{"formula": "InNi2La2", "sg": "Cmmm, no. 65", "case": "(130) slab, without spin polarization", "xc": "r2SCAN meta-GGA", "work function [eV]": 3.63}
{"formula": "rorisite (CaClF)", "sg": "P4/nmm", "xc": "r²SCAN+U, scaled to measurement", "energy of Mn²⁺'s emission from r2SCAN+U [eV]": 2.01}